Relaxed structures from a DFT study of B in place of Zn at the 180° domain wall on (21-30) in wurtzite ZnO

They can include metastable forms and reference structures, such as a clean host or a free molecule. Learned potentials proposed many of the starting structures, and made any amorphous part.

The defect with the wall at one place (BO108Zn107, charge +1), relaxed in r2SCAN+rVV10:
216
Lattice="10.3901 0 0 0 8.5351 0 -0.0003 3.0373 28.6637" pbc="T T T"
O 2.865 0.245 0.391
O 8.062 0.245 0.386
Zn 4.896 0.258 0.395
Zn 10.092 0.255 0.399
O 0.266 2.071 0.762
Zn 2.296 2.056 0.762
O 5.464 2.071 0.754
Zn 7.495 2.057 0.758
O 2.862 5.736 1.472
Zn 4.892 5.742 1.476
O 8.061 5.737 1.467
Zn 10.088 5.739 1.486
O 0.287 7.57 1.812
Zn 2.263 7.563 1.789
O 5.485 7.57 1.801
Zn 7.462 7.563 1.786
O 2.882 2.688 2.517
Zn 4.857 2.69 2.498
O 8.08 2.687 2.511
Zn 10.054 2.688 2.511
O 0.284 4.517 2.895
Zn 2.26 4.518 2.865
O 5.482 4.516 2.873
Zn 7.459 4.518 2.86
O 2.878 8.178 3.57
Zn 4.852 8.181 3.559
O 8.076 8.177 3.565
Zn 10.049 8.18 3.575
O 0.28 1.477 3.948
Zn 2.254 1.471 3.925
O 5.477 1.474 3.925
Zn 7.452 1.47 3.919
O 2.874 5.121 4.648
Zn 4.85 5.124 4.627
O 8.076 5.12 4.639
Zn 10.049 5.12 4.659
O 0.279 6.96 5
Zn 2.254 6.958 4.97
O 5.475 6.957 4.975
Zn 7.451 6.955 4.963
O 2.871 2.083 5.702
Zn 4.847 2.081 5.675
O 8.072 2.078 5.693
Zn 10.046 2.083 5.705
Zn 7.45 3.909 6.042
O 0.271 3.915 6.108
Zn 2.246 3.912 6.054
O 5.472 3.909 6.052
Zn 4.846 7.564 6.725
O 8.069 7.562 6.742
O 2.87 7.567 6.75
Zn 10.042 7.566 6.754
O 0.27 0.866 7.144
Zn 2.245 0.861 7.098
O 5.466 0.859 7.098
Zn 7.44 0.854 7.084
O 2.856 4.516 7.845
Zn 4.835 4.517 7.797
O 8.071 4.511 7.824
Zn 10.045 4.516 7.876
Zn 7.439 6.344 8.134
Zn 2.236 6.357 8.145
O 5.465 6.347 8.152
O 0.265 6.366 8.206
Zn 4.835 1.467 8.841
O 2.859 1.467 8.882
O 8.054 1.456 8.865
Zn 10.023 1.474 8.889
Zn 2.224 3.288 9.225
O 5.449 3.296 9.222
Zn 7.423 3.282 9.196
O 0.253 3.292 9.343
O 2.862 6.976 9.928
Zn 4.841 6.953 9.902
O 8.063 6.954 9.915
Zn 10.034 6.996 9.958
Zn 2.23 8.796 10.286
O 5.457 8.781 10.27
Zn 7.433 8.775 10.267
O 0.257 8.841 10.375
O 2.819 3.885 11.038
Zn 4.807 3.907 10.967
O 8.065 3.869 10.982
Zn 10.018 3.899 11.105
O 0.233 5.721 11.33
Zn 2.258 5.735 11.272
O 5.439 5.719 11.3
Zn 7.461 5.699 11.258
Zn 4.84 9.401 11.993
O 8.068 9.385 12.024
O 2.792 9.425 12.071
Zn 10.075 9.46 12.125
Zn 7.413 2.634 12.323
Zn 2.224 2.682 12.414
O 5.392 2.675 12.363
O 0.151 2.797 12.796
Zn 0.299 6.258 13.197
O 2.308 6.31 13.163
Zn 5.5 6.317 13.159
O 7.553 6.268 13.154
Zn 2.912 8.102 13.526
O 4.936 8.137 13.499
Zn 8.068 8.09 13.496
O 10.108 8.07 13.533
B 0.411 3.289 14.219
Zn 5.493 3.296 14.22
O 7.476 3.27 14.174
O 1.939 3.322 14.305
O 10.258 4.686 14.453
Zn 8.219 5.012 14.483
O 4.84 5.093 14.534
Zn 2.885 5.088 14.55
Zn 0.362 8.845 15.19
O 2.314 8.793 15.247
Zn 5.564 8.805 15.23
O 7.551 8.818 15.23
O 10.266 2.329 15.258
Zn 8.226 2.103 15.504
Zn 2.895 2.083 15.599
O 4.848 2.072 15.574
O 7.575 5.711 16.209
Zn 0.362 5.701 16.252
O 2.316 5.737 16.298
Zn 5.587 5.728 16.264
O 10.138 7.556 16.546
Zn 8.154 7.548 16.619
Zn 2.979 7.557 16.646
O 4.952 7.552 16.614
Zn 0.367 2.734 17.267
O 2.321 2.703 17.347
Zn 5.582 2.674 17.324
O 7.568 2.665 17.265
Zn 2.988 4.522 17.708
O 4.96 4.508 17.665
Zn 8.13 4.509 17.681
O 10.105 4.527 17.652
Zn 0.365 8.155 18.352
O 2.335 8.171 18.382
Zn 5.561 8.162 18.397
O 7.537 8.154 18.366
O 10.132 10.008 18.621
Zn 2.965 9.999 18.749
O 4.941 9.999 18.719
Zn 8.151 9.99 18.719
Zn 0.357 5.123 19.439
O 2.33 5.122 19.443
O 7.523 5.115 19.427
Zn 5.549 5.119 19.458
O 4.925 6.949 19.792
Zn 8.149 6.945 19.804
Zn 2.951 6.954 19.814
O 10.124 6.958 19.763
Zn 0.344 10.595 20.448
O 2.317 10.601 20.489
Zn 5.552 10.601 20.506
O 7.529 10.597 20.467
O 4.92 3.894 20.846
O 10.118 3.891 20.821
Zn 2.944 3.895 20.866
Zn 8.144 3.894 20.854
O 7.518 7.554 21.549
Zn 0.346 7.558 21.555
O 2.319 7.558 21.559
Zn 5.542 7.557 21.572
Zn 2.941 9.39 21.922
O 4.918 9.389 21.905
Zn 8.139 9.387 21.911
O 10.115 9.396 21.872
Zn 0.341 4.5 22.607
O 2.315 4.506 22.612
Zn 5.538 4.505 22.624
O 7.514 4.503 22.602
Zn 2.939 6.336 22.982
O 4.914 6.336 22.968
Zn 8.135 6.335 22.976
O 10.111 6.336 22.953
Zn 0.336 9.992 23.665
O 2.312 9.992 23.675
Zn 5.535 9.992 23.687
O 7.512 9.991 23.665
Zn 2.938 3.289 24.034
O 4.912 3.29 24.026
Zn 8.134 3.288 24.028
O 10.107 3.29 24.016
Zn 0.338 6.944 24.732
O 2.312 6.942 24.735
Zn 5.535 6.946 24.741
O 7.509 6.941 24.73
Zn 2.936 8.772 25.095
O 4.91 8.775 25.091
Zn 8.133 8.772 25.089
O 10.107 8.777 25.079
Zn 0.333 3.895 25.796
O 2.308 3.899 25.789
Zn 5.529 3.897 25.802
O 7.505 3.899 25.784
O 4.907 5.728 26.149
O 10.104 5.728 26.146
Zn 2.932 5.726 26.162
Zn 8.129 5.726 26.158
Zn 0.329 9.385 26.864
O 2.306 9.38 26.857
Zn 5.527 9.387 26.87
O 7.505 9.38 26.852
Zn 2.897 11.207 27.184
O 4.926 11.211 27.193
Zn 8.097 11.208 27.181
O 10.124 11.212 27.193
O 2.327 6.344 27.909
O 7.526 6.346 27.904
Zn 0.297 6.357 27.902
Zn 5.495 6.361 27.901
Zn 2.893 8.159 28.265
O 4.924 8.171 28.271
Zn 8.095 8.16 28.262
O 10.126 8.172 28.275

The defect with the wall at one place (BO108Zn107, charge +1), relaxed in r2SCAN+rVV10:
216
Lattice="10.3901 0 0 0 8.5351 0 -0.0003 3.0373 28.6637" pbc="T T T"
O 2.865 0.243 0.39
O 8.062 0.242 0.389
Zn 4.896 0.254 0.397
Zn 10.093 0.252 0.398
O 0.266 2.069 0.761
Zn 2.297 2.054 0.761
O 5.465 2.068 0.755
Zn 7.496 2.054 0.76
O 2.864 5.734 1.47
Zn 4.893 5.739 1.475
O 8.062 5.734 1.467
Zn 10.09 5.736 1.484
O 0.288 7.567 1.811
Zn 2.265 7.56 1.789
O 5.486 7.566 1.802
Zn 7.463 7.56 1.789
O 2.884 2.685 2.516
Zn 4.86 2.686 2.5
O 8.082 2.684 2.514
Zn 10.056 2.685 2.51
O 0.287 4.514 2.892
Zn 2.262 4.515 2.863
O 5.485 4.513 2.871
Zn 7.462 4.515 2.861
O 2.882 8.174 3.569
Zn 4.856 8.176 3.562
O 8.079 8.172 3.569
Zn 10.052 8.176 3.574
O 0.284 1.473 3.947
Zn 2.258 1.467 3.924
O 5.481 1.469 3.926
Zn 7.455 1.466 3.922
O 2.88 5.119 4.644
Zn 4.855 5.121 4.626
O 8.081 5.118 4.639
Zn 10.054 5.117 4.656
O 0.284 6.956 5
Zn 2.259 6.955 4.969
O 5.481 6.953 4.979
Zn 7.457 6.952 4.972
O 2.878 2.078 5.7
Zn 4.854 2.074 5.679
O 8.077 2.073 5.696
Zn 10.051 2.078 5.704
Zn 2.253 3.907 6.048
O 5.479 3.904 6.048
Zn 7.456 3.905 6.042
O 0.278 3.91 6.102
O 2.879 7.563 6.748
Zn 4.855 7.56 6.731
O 8.075 7.557 6.753
Zn 10.048 7.563 6.753
O 0.277 0.862 7.144
Zn 2.253 0.857 7.096
O 5.473 0.855 7.105
Zn 7.447 0.852 7.09
O 2.865 4.513 7.836
Zn 4.844 4.512 7.792
O 8.082 4.508 7.821
Zn 10.055 4.512 7.869
Zn 2.247 6.354 8.145
O 5.477 6.339 8.157
Zn 7.454 6.339 8.152
O 0.274 6.361 8.204
O 2.868 1.466 8.88
Zn 4.846 1.461 8.854
O 8.062 1.457 8.873
Zn 10.033 1.466 8.892
Zn 2.233 3.287 9.216
O 5.463 3.295 9.217
Zn 7.437 3.289 9.201
O 0.262 3.288 9.335
Zn 4.857 6.947 9.903
O 8.068 6.94 9.94
O 2.879 6.971 9.922
Zn 10.038 6.994 9.949
Zn 2.236 8.789 10.273
O 5.46 8.776 10.281
Zn 7.433 8.767 10.259
O 0.263 8.837 10.377
O 2.835 3.879 11.024
Zn 4.821 3.897 10.959
O 8.072 3.88 10.986
Zn 10.027 3.888 11.095
O 0.288 5.713 11.32
Zn 2.251 5.733 11.283
O 5.474 5.716 11.331
Zn 7.449 5.711 11.335
Zn 4.823 9.364 12.037
O 8.08 9.371 12.035
O 2.832 9.422 12.071
Zn 10.034 9.433 12.149
Zn 7.409 2.632 12.306
Zn 2.22 2.684 12.394
O 5.394 2.66 12.35
O 0.15 2.797 12.785
O 2.822 6.329 13.057
Zn 4.854 6.349 13.06
O 8.143 6.296 13.093
Zn 10.146 6.273 13.082
O 0.246 8.107 13.45
Zn 2.278 8.135 13.42
O 5.481 8.141 13.418
Zn 7.512 8.102 13.405
B 0.404 3.3 14.204
Zn 5.473 3.298 14.197
O 7.46 3.264 14.161
O 1.936 3.318 14.289
O 10.266 4.685 14.446
Zn 8.153 4.992 14.535
Zn 2.822 5.08 14.56
O 4.825 5.071 14.558
O 7.586 8.82 15.237
Zn 0.311 8.883 15.249
O 10.256 2.339 15.254
O 2.317 8.808 15.26
Zn 5.539 8.813 15.268
Zn 8.214 2.103 15.498
Zn 2.894 2.086 15.592
O 4.848 2.075 15.57
Zn 0.336 5.696 16.218
O 7.545 5.716 16.227
O 2.29 5.746 16.293
Zn 5.557 5.728 16.258
O 10.122 7.552 16.541
Zn 2.96 7.566 16.631
O 4.936 7.553 16.619
Zn 8.139 7.552 16.617
Zn 0.36 2.748 17.267
O 2.313 2.713 17.338
Zn 5.572 2.685 17.322
O 7.558 2.673 17.261
O 10.092 4.538 17.646
Zn 2.974 4.532 17.706
O 4.944 4.513 17.673
Zn 8.118 4.511 17.695
Zn 0.357 8.156 18.352
O 2.326 8.175 18.379
Zn 5.55 8.166 18.403
O 7.525 8.157 18.369
O 10.124 10.012 18.612
Zn 2.954 10.005 18.74
O 4.931 10.005 18.715
Zn 8.142 9.993 18.713
Zn 0.347 5.129 19.434
O 2.319 5.128 19.442
O 7.512 5.12 19.436
Zn 5.538 5.124 19.462
Zn 2.941 6.96 19.812
O 4.915 6.954 19.795
Zn 8.139 6.951 19.807
O 10.115 6.964 19.763
Zn 0.336 10.598 20.442
O 2.31 10.604 20.483
Zn 5.544 10.605 20.503
O 7.522 10.6 20.464
O 4.911 3.896 20.848
O 10.112 3.895 20.816
Zn 2.935 3.898 20.862
Zn 8.138 3.896 20.858
Zn 0.34 7.561 21.554
O 2.313 7.561 21.559
Zn 5.535 7.56 21.575
O 7.511 7.558 21.553
Zn 2.934 9.395 21.917
O 4.912 9.394 21.904
Zn 8.133 9.392 21.91
O 10.109 9.4 21.868
Zn 0.336 4.502 22.604
O 2.31 4.508 22.61
Zn 5.532 4.507 22.625
O 7.508 4.505 22.605
Zn 2.933 6.338 22.98
O 4.909 6.338 22.97
Zn 8.13 6.337 22.978
O 10.106 6.337 22.952
Zn 0.333 9.993 23.662
O 2.308 9.994 23.673
Zn 5.53 9.994 23.686
O 7.508 9.992 23.665
Zn 2.934 3.29 24.032
O 4.908 3.291 24.027
Zn 8.131 3.289 24.03
O 10.104 3.292 24.014
Zn 0.336 6.944 24.731
O 2.309 6.943 24.735
Zn 5.532 6.947 24.743
O 7.507 6.942 24.732
Zn 2.933 8.773 25.092
O 4.908 8.776 25.09
Zn 8.131 8.773 25.088
O 10.105 8.778 25.076
Zn 0.331 3.895 25.795
O 2.306 3.899 25.789
Zn 5.527 3.897 25.803
O 7.503 3.898 25.786
O 10.102 5.728 26.145
Zn 2.931 5.727 26.161
O 4.906 5.727 26.15
Zn 8.128 5.726 26.159
Zn 0.328 9.384 26.862
O 2.305 9.379 26.855
Zn 5.526 9.386 26.869
O 7.504 9.379 26.853
Zn 2.897 11.207 27.184
O 4.926 11.21 27.194
Zn 8.095 11.207 27.183
O 10.124 11.211 27.192
O 2.327 6.343 27.908
O 7.526 6.345 27.906
Zn 0.297 6.356 27.901
Zn 5.495 6.359 27.902
Zn 2.894 8.158 28.263
O 4.925 8.169 28.27
Zn 8.095 8.159 28.262
O 10.126 8.171 28.273

The defect with the wall at one place (BO108Zn107, charge +1), relaxed in r2SCAN+rVV10:
216
Lattice="10.3901 0 0 0 8.5351 0 -0.0003 3.0373 28.6637" pbc="T T T"
O 2.858 0.242 0.393
O 8.057 0.242 0.393
Zn 4.889 0.254 0.403
Zn 10.087 0.252 0.402
O 0.261 2.069 0.759
Zn 2.291 2.055 0.762
O 5.459 2.067 0.757
Zn 7.49 2.054 0.761
O 2.858 5.732 1.473
Zn 4.887 5.737 1.482
O 8.057 5.734 1.471
Zn 10.085 5.735 1.486
O 0.284 7.566 1.812
Zn 2.261 7.559 1.794
O 5.481 7.565 1.806
Zn 7.458 7.559 1.793
O 2.881 2.682 2.516
Zn 4.856 2.684 2.504
O 8.078 2.683 2.514
Zn 10.052 2.683 2.511
O 0.283 4.512 2.891
Zn 2.259 4.512 2.867
O 5.481 4.51 2.877
Zn 7.458 4.513 2.864
O 2.879 8.169 3.574
Zn 4.853 8.172 3.569
O 8.076 8.17 3.571
Zn 10.049 8.172 3.578
O 0.282 1.469 3.943
Zn 2.256 1.463 3.924
O 5.478 1.467 3.929
Zn 7.453 1.464 3.922
O 2.879 5.112 4.648
Zn 4.854 5.115 4.636
O 8.079 5.116 4.641
Zn 10.052 5.113 4.656
Zn 2.259 6.948 4.975
O 5.479 6.949 4.984
Zn 7.455 6.949 4.973
O 0.283 6.951 5.001
O 2.878 2.071 5.699
Zn 4.854 2.071 5.683
O 8.077 2.073 5.694
Zn 10.051 2.073 5.701
Zn 7.455 3.904 6.046
O 0.28 3.905 6.098
Zn 2.255 3.901 6.054
O 5.478 3.901 6.06
Zn 4.855 7.552 6.739
O 2.879 7.55 6.757
O 8.078 7.556 6.75
Zn 10.051 7.553 6.758
Zn 2.254 0.846 7.092
O 5.476 0.849 7.105
O 0.279 0.854 7.135
Zn 7.451 0.85 7.087
O 2.87 4.502 7.841
Zn 4.849 4.507 7.81
O 8.082 4.509 7.824
Zn 10.056 4.505 7.863
Zn 2.251 6.34 8.158
O 5.48 6.338 8.169
Zn 7.456 6.342 8.151
O 0.277 6.351 8.207
O 2.875 1.449 8.871
Zn 4.85 1.452 8.852
O 8.068 1.462 8.867
Zn 10.038 1.458 8.882
Zn 2.251 3.272 9.229
O 5.463 3.284 9.238
Zn 7.437 3.288 9.207
O 0.274 3.279 9.321
O 2.875 6.947 9.942
Zn 4.853 6.945 9.917
O 8.078 6.957 9.932
Zn 10.053 6.974 9.961
Zn 2.248 8.778 10.27
O 5.465 8.778 10.291
Zn 7.437 8.783 10.258
O 0.273 8.825 10.359
O 2.838 3.835 11.039
Zn 4.826 3.865 10.99
O 8.087 3.904 10.976
Zn 10.042 3.894 11.063
O 0.305 5.708 11.349
Zn 2.276 5.697 11.309
O 5.452 5.7 11.333
Zn 7.42 5.722 11.294
Zn 4.833 9.39 12.041
O 8.094 9.397 12.03
O 2.842 9.403 12.058
Zn 10.047 9.39 12.127
O 5.551 2.66 12.395
Zn 7.504 2.683 12.369
Zn 2.171 2.663 12.467
O 0.135 2.783 12.795
Zn 10.063 6.241 13.109
O 2.867 6.271 13.116
Zn 4.855 6.303 13.107
O 8.106 6.327 13.057
O 0.269 8.071 13.43
Zn 2.306 8.105 13.401
O 5.454 8.134 13.411
Zn 7.475 8.133 13.363
O 8.457 3.362 14.034
O 2.936 3.267 14.13
Zn 4.923 3.308 14.111
B 9.989 3.311 14.109
O 0.127 4.687 14.4
Zn 2.233 5.001 14.448
O 5.581 5.083 14.459
Zn 7.583 5.099 14.456
O 2.324 8.784 15.245
O 7.582 8.834 15.206
Zn 0.318 8.907 15.201
O 10.234 2.333 15.264
Zn 5.534 8.774 15.263
Zn 2.978 2.014 15.635
O 4.995 2.051 15.614
Zn 8.153 2.089 15.564
Zn 0.235 5.728 16.256
O 2.234 5.719 16.251
Zn 5.564 5.734 16.322
O 7.595 5.752 16.294
O 10.124 7.602 16.534
Zn 2.926 7.519 16.609
O 4.908 7.537 16.626
Zn 8.145 7.594 16.619
Zn 0.361 2.75 17.226
O 2.314 2.692 17.321
O 7.554 2.707 17.281
Zn 5.568 2.698 17.363
Zn 2.932 4.529 17.669
O 4.909 4.519 17.682
Zn 8.135 4.533 17.727
O 10.101 4.53 17.67
Zn 0.358 8.178 18.351
O 2.325 8.165 18.364
Zn 5.534 8.177 18.402
O 7.512 8.188 18.369
O 10.124 10.033 18.608
Zn 2.942 9.996 18.743
O 4.919 10.008 18.739
Zn 8.148 10.011 18.733
O 2.32 5.127 19.427
Zn 0.351 5.141 19.451
Zn 5.52 5.13 19.473
O 7.495 5.135 19.456
Zn 2.936 6.96 19.806
O 4.91 6.963 19.799
Zn 8.127 6.969 19.803
O 10.104 6.976 19.754
Zn 0.329 10.612 20.441
O 2.302 10.606 20.483
Zn 5.537 10.61 20.52
O 7.516 10.616 20.474
O 10.104 3.906 20.825
Zn 2.928 3.901 20.857
O 4.903 3.901 20.857
Zn 8.13 3.911 20.872
Zn 0.33 7.57 21.55
O 2.304 7.563 21.552
Zn 5.529 7.567 21.579
O 7.505 7.57 21.554
Zn 2.925 9.396 21.918
O 4.902 9.397 21.916
Zn 8.128 9.402 21.917
O 10.103 9.41 21.866
Zn 0.33 4.51 22.613
O 2.304 4.512 22.607
Zn 5.524 4.513 22.634
O 7.5 4.515 22.617
Zn 2.925 6.344 22.978
O 4.901 6.345 22.972
Zn 8.124 6.348 22.98
O 10.099 6.347 22.95
Zn 0.325 9.999 23.663
O 2.301 9.997 23.673
Zn 5.523 9.999 23.696
O 7.501 9.999 23.672
Zn 2.926 3.294 24.032
O 4.899 3.296 24.033
Zn 8.124 3.296 24.038
O 10.097 3.297 24.018
O 2.302 6.946 24.733
O 7.499 6.948 24.735
Zn 0.329 6.95 24.732
Zn 5.524 6.951 24.747
Zn 2.926 8.777 25.094
O 4.9 8.78 25.096
Zn 8.125 8.778 25.094
O 10.098 8.784 25.077
Zn 0.325 3.899 25.8
O 2.3 3.902 25.79
Zn 5.519 3.9 25.81
O 7.496 3.903 25.793
O 10.095 5.733 26.144
Zn 2.923 5.73 26.161
O 4.898 5.731 26.153
Zn 8.12 5.731 26.162
Zn 0.322 9.387 26.865
O 2.299 9.381 26.858
Zn 5.519 9.388 26.876
O 7.497 9.382 26.857
Zn 2.89 11.209 27.186
O 4.919 11.213 27.198
Zn 8.088 11.21 27.187
O 10.117 11.214 27.194
O 2.321 6.345 27.909
O 7.519 6.346 27.909
Zn 0.291 6.358 27.902
Zn 5.487 6.36 27.907
Zn 2.887 8.16 28.266
O 4.918 8.17 28.275
Zn 8.088 8.16 28.266
O 10.118 8.172 28.274

The defect with the wall at one place (BO108Zn107, charge +1), relaxed in r2SCAN+rVV10:
216
Lattice="10.3901 0 0 0 8.5351 0 -0.0003 3.0373 28.6637" pbc="T T T"
O 2.859 0.245 0.389
O 8.058 0.246 0.395
Zn 4.89 0.253 0.397
Zn 10.088 0.253 0.402
O 0.264 2.069 0.762
Zn 2.295 2.057 0.76
O 5.46 2.066 0.756
Zn 7.491 2.058 0.765
O 2.862 5.736 1.47
Zn 4.891 5.738 1.478
O 8.061 5.737 1.476
Zn 10.089 5.737 1.488
O 0.289 7.568 1.811
Zn 2.266 7.562 1.79
O 5.485 7.566 1.802
Zn 7.462 7.563 1.796
O 2.887 2.686 2.513
Zn 4.862 2.686 2.502
O 8.084 2.687 2.517
Zn 10.058 2.686 2.511
O 0.29 4.514 2.892
Zn 2.266 4.516 2.864
O 5.487 4.513 2.875
Zn 7.464 4.517 2.869
O 2.888 8.174 3.568
Zn 4.862 8.176 3.564
O 8.084 8.174 3.573
Zn 10.057 8.176 3.576
O 0.29 1.473 3.944
Zn 2.265 1.467 3.922
O 5.487 1.47 3.928
Zn 7.462 1.468 3.927
O 2.889 5.118 4.643
Zn 4.864 5.12 4.633
O 8.088 5.119 4.647
Zn 10.061 5.118 4.657
O 0.293 6.956 4.999
Zn 2.269 6.954 4.97
O 5.489 6.954 4.98
Zn 7.466 6.954 4.976
O 2.89 2.077 5.695
Zn 4.866 2.077 5.682
O 8.088 2.077 5.7
Zn 10.062 2.078 5.702
Zn 2.266 3.906 6.049
O 0.291 3.909 6.098
O 5.49 3.906 6.058
Zn 7.467 3.907 6.055
O 2.892 7.56 6.748
Zn 4.868 7.56 6.733
O 8.089 7.561 6.754
Zn 10.063 7.561 6.755
O 0.291 0.861 7.137
Zn 2.267 0.854 7.089
O 5.49 0.855 7.104
Zn 7.464 0.856 7.097
O 2.885 4.511 7.833
Zn 4.864 4.513 7.808
O 8.094 4.51 7.836
Zn 10.068 4.51 7.862
Zn 2.264 6.348 8.146
O 5.494 6.344 8.161
Zn 7.47 6.346 8.154
O 0.29 6.356 8.202
O 2.889 1.461 8.867
Zn 4.865 1.462 8.851
O 8.082 1.465 8.879
Zn 10.052 1.468 8.883
Zn 2.266 3.284 9.221
O 5.481 3.292 9.235
Zn 7.455 3.293 9.226
O 0.289 3.289 9.324
O 2.891 6.961 9.925
Zn 4.868 6.954 9.906
O 8.093 6.958 9.936
Zn 10.066 6.98 9.952
Zn 2.265 8.787 10.265
O 5.482 8.784 10.286
Zn 7.455 8.785 10.276
O 0.288 8.829 10.358
O 2.866 3.86 11.024
Zn 4.858 3.875 10.993
O 8.098 3.901 11.007
Zn 10.055 3.905 11.067
O 0.32 5.724 11.347
Zn 2.291 5.719 11.294
O 5.473 5.717 11.322
Zn 7.441 5.731 11.308
O 2.858 9.415 12.049
Zn 4.85 9.404 12.029
O 8.102 9.378 12.055
Zn 10.056 9.392 12.118
Zn 2.19 2.678 12.421
O 5.57 2.669 12.392
Zn 7.532 2.672 12.403
O 0.154 2.787 12.769
O 2.889 6.298 13.094
Zn 4.879 6.306 13.096
O 8.116 6.327 13.078
Zn 10.071 6.251 13.103
Zn 2.294 8.132 13.424
Zn 7.436 8.137 13.431
O 5.467 8.15 13.428
O 0.316 8.084 13.451
O 2.953 3.274 14.12
Zn 4.905 3.288 14.131
O 8.519 3.287 14.129
B 10.051 3.285 14.134
O 0.151 4.694 14.383
Zn 2.253 5.037 14.411
O 5.598 5.073 14.433
Zn 7.613 5.061 14.453
O 8.097 8.82 15.138
Zn 10.096 8.902 15.105
O 0.15 2.342 15.211
O 2.846 8.815 15.165
Zn 4.898 8.825 15.171
Zn 2.267 2.08 15.466
O 5.58 2.073 15.488
Zn 7.597 2.105 15.499
Zn 0.238 5.704 16.238
O 2.24 5.705 16.229
Zn 5.555 5.737 16.29
O 7.587 5.738 16.286
Zn 2.877 7.497 16.637
O 4.905 7.521 16.631
O 10.169 7.567 16.552
Zn 8.129 7.561 16.651
Zn 0.239 2.738 17.287
O 2.239 2.679 17.301
O 7.567 2.711 17.348
Zn 5.542 2.697 17.366
Zn 2.906 4.498 17.648
O 4.883 4.51 17.652
Zn 8.114 4.536 17.736
O 10.082 4.543 17.676
Zn 0.337 8.156 18.359
O 2.304 8.158 18.369
Zn 5.515 8.169 18.384
O 7.494 8.172 18.374
O 10.098 10 18.65
Zn 2.907 9.999 18.708
O 4.885 10.004 18.713
Zn 8.123 9.994 18.754
O 2.308 5.116 19.41
Zn 0.339 5.137 19.459
Zn 5.495 5.125 19.45
O 7.469 5.135 19.465
Zn 2.924 6.948 19.805
O 4.895 6.959 19.792
Zn 8.109 6.96 19.818
O 10.085 6.965 19.771
Zn 0.319 10.603 20.465
O 2.291 10.598 20.467
Zn 5.51 10.601 20.505
O 7.487 10.604 20.494
Zn 2.912 3.894 20.848
O 4.886 3.897 20.842
O 10.085 3.898 20.826
Zn 8.108 3.901 20.87
O 2.289 7.555 21.549
Zn 0.316 7.564 21.56
Zn 5.513 7.56 21.574
O 7.488 7.566 21.565
Zn 2.909 9.391 21.909
O 4.885 9.392 21.907
Zn 8.111 9.396 21.93
O 10.087 9.401 21.882
Zn 0.314 4.504 22.613
O 2.289 4.505 22.599
Zn 5.51 4.507 22.621
O 7.485 4.509 22.619
Zn 2.912 6.336 22.976
O 4.887 6.338 22.969
Zn 8.109 6.34 22.985
O 10.085 6.339 22.958
Zn 0.315 9.995 23.674
O 2.29 9.992 23.667
Zn 5.508 9.995 23.688
O 7.486 9.996 23.683
Zn 2.914 3.291 24.026
O 4.888 3.293 24.025
Zn 8.111 3.292 24.04
O 10.085 3.293 24.021
Zn 0.319 6.946 24.736
O 2.292 6.942 24.731
Zn 5.513 6.946 24.742
O 7.488 6.944 24.739
Zn 2.916 8.774 25.09
O 4.89 8.776 25.092
Zn 8.114 8.774 25.1
O 10.088 8.778 25.084
Zn 0.317 3.896 25.8
O 2.292 3.899 25.785
Zn 5.511 3.897 25.802
O 7.487 3.901 25.796
O 10.088 5.729 26.149
Zn 2.917 5.728 26.159
O 4.891 5.728 26.151
Zn 8.113 5.729 26.165
Zn 0.317 9.385 26.868
O 2.294 9.38 26.855
Zn 5.513 9.385 26.871
O 7.491 9.381 26.863
Zn 2.886 11.209 27.182
O 4.914 11.21 27.193
Zn 8.083 11.21 27.19
O 10.112 11.212 27.195
O 2.318 6.346 27.906
O 7.516 6.348 27.912
Zn 0.288 6.357 27.904
Zn 5.485 6.357 27.903
Zn 2.887 8.16 28.263
O 4.917 8.168 28.272
Zn 8.085 8.162 28.271
O 10.116 8.171 28.277
